theta-Al2O3 [C2/m], Mg on Al's site next to a vacancy of O, charge 0, spin 1/2, on the O site with 3 Al at a mean 1.83 Å and the Al site with 6 O at a mean 1.93 Å, about C1 symmetry, nucleus: O with 3 Al at 1.77 to 1.85 Å, 3.42 Å from the atom with the most spin | DD-PBE0 on HSE06 geometries (remark: this charge is never the stable one) | ¹⁷O hyperfine coupling (Axx + Ayy + Azz)/3: -16.8 MHz | electron–nuclear dipolar coupling constant T for ¹⁷O (A∥ = A_iso + 2T): -2.80 MHz | ¹⁷O quadrupole coupling constant: 4.28 MHz | site spin magnetisation (Voronoi-cell integration): 0.026 electrons
H_i in a-In-Ge-O (In:Ge = 5:1), Δμ = 0 relative to ½H2, EF = CBM, sample 1 with 155 atoms | HSE06 (remark: a learned potential made the glass; the activation energy is too high, to judge by measurements on In-Ga-Zn oxides) | formation energy of the most stable site plus percolation barrier for migration, charge +1: -0.17 eV
HfO2 [Pca21], Y on Hf's site next to Zr on Hf's site, charge +1, spin 1, about C1 symmetry, nucleus: Y with 7 O at 2.14 to 2.42 Å, part of the defect, 4.63 Å from the atom with the most spin | PBEsol on HSE06 geometries (remark: the electron may be partly the host's own) | site spin magnetisation (Voronoi-cell integration): 0.003 electrons
amorphous indium-gallium oxide (3:1 In:Ga), O atom (bonded to 3 In at 2.06 to 2.09 Å) (the higher in coupling of 2 such), no defects, quench #7 | HSE06 on r2SCAN geometries (remark: such values missed their lab check; a learned potential made the glass) | oxygen-17 quadrupolar coupling C_Q: 5.76 MHz
(101)-oriented alpha-cristobalite SiO2 with a silanol number of 4.9 OH/nm2 (all single silanols), reaction O-H* + Si(NMe2)4 → O-Si(NMe2)3* + HNMe2 (first ligand exchange), cell area 1.63 nm² | r2SCAN+rVV10 | saddle-point distance R(H···N) of the bond formed in the reaction: 1.04 Å | saddle-point distance R(Si···O) of the bond formed in the reaction: 2.41 Å | saddle-point distance R(O···H) of the bond broken in the reaction: 1.69 Å | saddle-point distance R(Si···N) of the bond broken in the reaction: 1.90 Å
amorphous Si2N2O with 1.7 NH2, 3.4 OH and 3.4 NH per nm², etch step (*NH)2(*O)SiF + HF(g) → (*NH)(*O)SiF2 + *NH2 (HF breaking the Si-N back bond, with a neighbouring group of the surface as the proton's relay), at a site where one Si atom starts bonded to F at 1.59, O at 1.64, N at 1.69, N at 1.71 Å, 1.18 nm² cell | HSE06-D3(BJ)//r2SCAN+rVV10 (remark: not checked against measurements; its edge-sharing tetrahedra may be unusually reactive; one patch of a glass that a learned potential made; one site of one small amorphous model; the surface is metastable, as it has a lower form) | product energy with respect to the separated reactants: -1.14 eV
reaction Al(CH3)2Cl* → Al(CH3)2* + Cl* on Al-terminated RuAl(100) precovered with 3.1 (Cp) per nm², supercell area of 1.61 nm² | rev-vdW-DF2 (remark: this method missed its lab check on clean surfaces' barriers; the barrier may be far too high, as the top wasn't joined to the reactant; no saddle, as the path falls straight to the products) | activation energy along the proposed path, from the adsorbed reactant: 0.63 eV
cubic Si [Fd-3m], In at an Si lattice site, negative Frank partial (vacancy type),, Burgers vector 1/3⟨111⟩, line along ⟨110⟩, fault plane (111), core structure: 5/7 ring, with every atom fourfold, one defect per 15.4 Å of line | r2SCAN | distance between In and its closest neighboring atom at the core, charge +1: 2.56 Å | Löwdin Q(In), core site, charge state +1: 0.19 e | separation between the most favourable binding site and the centre of the dislocation core in charge state +1: 2.1 Å | excess Voronoi volume, in the undecorated dislocation core, of the lowest-energy site for defect charge +1: 5.8 %
non-crystalline In–Ga–Zn oxide with [In]:[Ga]:[Zn] = 2:1:2, Ga atom (bonded to 4 O; 3.55 Å from the defect) (the higher in coupling of 2 such) at an O vacancy with one H 2.2 Å away (charge -1; as H on metal; the missing O was bonded to 2 In and 1 Zn; the metals nearest to the vacant site are Zn at 1.7 Å, In at 2.0 Å, In at 2.4 Å, Zn at 2.9 Å and Ga at 3.5 Å) | r2SCAN (remark: such values missed their lab check; a learned potential made the glass; metals trap two of the electrons, and in HSE06 such forms are almost never as stable as charge +1) | gallium-71 quadrupolar coupling C_Q: 21.6 MHz | quadrupolar asymmetry: 0.36
(-111)-oriented monoclinic ZrO2 after surface hydroxylation (4.5 × 10¹⁴ OH/cm² in bridging sites), surface Zr atom (bonded to 6 O, and to Br of the adsorbate; 1.6 Å below the adsorbate-free surface's top heavy atom) beside intact adsorbed HBr, adsorbed at a surface density of 0.75 × 10¹⁴ per cm² | HSE06 ΔSCF on r2SCAN+rVV10 geometries (remark: its lab check passed, but had no case like this; at best metastable, as a reacted form is lower; less sure for a transition metal in a compound) | XPS chemical shift of Zr 3d5/2 from the substrate component: -0.23 eV
reaction chd* → cyclo[CH2CHCHCHCHCH]* + H* on Ru(0001) precovered with 1.9 chd per nm², 1.59 nm² cell, chd: 1,3-cyclohexadiene | r2SCAN+rVV10//rev-vdW-DF2 (remark: the same calculation in rev-vdW-DF2 missed its lab check on clean surfaces' barriers; the clean surface's cell may differ in width) | ΔETS relative to the clean surface (gas-phase reference for both): 0.72 eV
splitting of SiIN(CH3)2* into N(CH3)2* + SiI* on the mixed silicon/titanium-terminated Ti5Si3(0001) surface | optB88-vdW//rev-vdW-DF2 (remark: the same calculation in rev-vdW-DF2 missed its lab check; the program warned about an electronic state) | activation energy from the adsorbed reactant: 1.11 eV
dissociation Si3H8* → SiH3SiHSiH3* + H* on the mixed Ru/Si-terminated RuSi(110) surface (CsCl structure) precovered with 2.1 tmm per nm², 0.97 nm² cell, tmm: trimethylenemethane | rev-vdW-DF2 (remark: the barrier may be far too high, as the path may not begin at the reactant's lowest pose) | Si-H bond length in the transition state (breaking bond): 3.21 Å | ν_imag of the transition state (magnitude, slab frozen): 484 cm^-1 | net atomic Bader charges summed over the adsorbate in the transition state: 0.13 e | ZPE correction to the forward barrier: -0.13 eV
zinc-blende SiGe [F-43m], Cr at the Si position, an ordered alloy, charge -1, spin 3/2, about C3v symmetry, nucleus: Ge with 4 Si at 2.40 to 2.41 Å, 6.06 Å from the atom with the most spin, mean of 6 alike | DD-PBE0 on HSE06 geometries (remark: may be spin-contaminated; the isotropic part lacks core polarization) | ⁷³Ge isotropic HF parameter a: 1.09 MHz | anisotropic ⁷³Ge hyperfine coupling constant b (A∥ = a + 2b): 0.24 MHz
HfSiO4 [I41/amd], Cu on Hf's site, charge 0, spin 3/2, about Cs symmetry | r2SCAN on HSE06 geometries (remark: a lower, rearranged state exists; the ground state is unsure) | total spin population on the Cu atoms: 1.03 electrons | total spin population on the Hf atoms: -0.01 electrons | total spin population on the O atoms: 1.99 electrons | total spin population on the Si atoms: -0.01 electrons
AlP (F-43m) with Cd on 3.12% of the Al sites (7.6×10²⁰ cm⁻³), periodic array of neutral dopants, at the undoped r2SCAN lattice, no spin-orbit coupling | TASK on r2SCAN geometries (remark: not checked against measurements) | unfolded spectral weight at the Fermi level: 61 % | fraction of the band's weight on cadmium at the Fermi surface: 7.9 % | projected weight of the undoped band on the atom to be replaced, at the Fermi surface: 0.5 %
the reaction HCHO* → CH2* + O* on Mo(110) precovered with 2.3 acac per nm², 1.75 nm² cell, acac: acetylacetonate | harmonic transition-state theory on rev-vdW-DF2 (remark: this method missed its lab check on clean surfaces' barriers; the layer has a lower arrangement that the search missed) | 200 °C forward rate constant, log10(k/s⁻¹): 8.0 | 300 °C forward rate constant, log10(k/s⁻¹): 8.9 | 400 °C forward rate constant, log10(k/s⁻¹): 9.6
Al1 N1, Pt at the Al position, charge +2, spin 1/2, about Cs symmetry, nucleus: N with 3 Al at 1.94 to 1.95 Å and 1 Pt at 1.97 Å, 1.97 Å from the atom with the most spin | HSE06 | principal component of A(¹⁴N) with the smallest absolute value: -2.49 MHz | ¹⁴N A-tensor eigenvalue of intermediate magnitude: -4.24 MHz | largest-magnitude principal component of the nitrogen-14 hyperfine interaction: 9.91 MHz | core-polarization correction to the ¹⁴N Fermi-contact hyperfine coupling: -3.84 MHz
4H-SiC [P6_3mc], Be at the C position, 4H polytype, charge +3, spin 1/2, on the quasi-cubic site of C, about C1 symmetry, nucleus: Si with 3 C at 1.84 to 1.93 Å and 1 Be at 2.37 Å, 3.15 Å from the atom with the most spin | DD-PBE0 on HSE06 geometries | site spin magnetisation (Voronoi-cell integration): 0.090 electrons
initially bare rutile SnO2(110), after replacing 2.3 O per nm² by S, 1.29 nm² cell | r2SCAN+rVV10 (remark: sensitive to the slab's thickness) | broken backbonds per supercell: 0
isolated W atom on defective free-standing ML 1T-TiS2 (one V_S, upper S sublayer) | HSE06+rVV10 on r2SCAN+rVV10 geometries (remark: not checked against measurements; a lower path may be missing; a trap on the path costs more to leave; assumes that the spin changes freely) | energy barrier for penetration through the sheet from above, measured from the landing site: 0.42 eV | Eb(bottom→top) through the sheet, referenced to the landing site: 0.79 eV
amorphous indium-zinc oxide (1:2 In:Zn), Zn atom (bonded to 5 O; 3.90 Å from the defect) at an O vacancy holding one H (charge -1; as H on metal; the missing O was bonded to 4 Zn; nearest metals Zn at 1.7 Å, Zn at 1.7 Å, Zn at 1.9 Å, Zn at 2.3 Å and Zn at 3.2 Å) | r2SCAN (remark: such values missed their lab check; a learned potential made the glass; it may ionize in a larger cell; metals trap two of the electrons, and in HSE06 such forms are almost never as stable as charge +1) | ⁶⁷Zn quadrupolar coupling constant C_Q: 13.5 MHz | quadrupolar asymmetry: 0.48
CuCl(110), reaction Cu* + Cl* + 2 N2H4(g) → Cu vacancy + CuCl(N2H4)2(g) at a top Cu atom (originally bonded to 3 Cl), 1.60 nm² cell | ωB97M-V//r2SCAN+rVV10 (remark: not checked against measurements; the whole slab distorted, so it may not be the real surface) | overall reaction energy per atom removed: 0.41 eV
isolated Nb adatom at the A-type step (square microfacet) of Cu(111) | RPBE (remark: the same calculation in r2SCAN+rVV10 missed its lab check on metal adatoms; the adatom is metastable, as it's lower once it enters or rearranges the surface) | adsorption energy at the step foot, relative to the free atom (negative = bound): -3.959 eV